BEEF-vdW predicts that CdSn2Te3 (I4/mmm) has a density of states within about 0.4 eV of the Fermi energy of 0.221 states/eV per atom.
r2SCAN predicts that a neutral Cd antisite on the Zn site (site 4 of 4) in Mg3CdZn4S8 (P3m1) (64-atom cell, from the pure elements) has a defect formation enthalpy ΔH_f of 0.4 eV.
PBEsol gives Mn incorporated on the Cu sublattice (site 1 of 2) in FrRbCu2Te2 (Cm) (1 in 12) (remark: doubtful: the moment doesn't fit the electron count, so bands are partly filled on this k-mesh) a net magnetic moment of the simulation cell (spin only) of 4.184 μ_B and a maximum site-projected spin moment of 3.568 μ_B.
HSE06 gives the yttrium pentaphosphide (001) surface (P2_1/m) (15.5 Å film) a theoretical bandgap of 0.0 eV.
r2SCAN predicts that the (11-20) surface of Pb2SnS2Se (P-3m1) (8.4 Å film) has an electron affinity (EA) of 3.3 eV.
HSE06 predicts that HfNb2MoC4 (C2/m) (remark: doubtful: it includes the strain energy of another functional's geometry) has an E_f of -0.6 eV atom⁻¹.
r2SCAN gives Sc5RuNi2 (I4/mcm) an a-axis lattice constant of 6.515 angstrom and a c-axis lattice parameter of 13.89 angstrom.
HSE06 predicts that a neutral Ca vacancy in CaP2N4 (Cc) (28-atom cell) (remark: doubtful) has a net magnetic moment of the simulation cell (spin only) of 0.001 μ_B.